Calculations on Zn3ONBr [P3m1] with HSE06 yield a calculated band gap of 0.00 eV.

With HSE06+D3, we obtain for Sb2O2ClF [Cm, monoclinic] a formation energy of -1.46 eV/atom.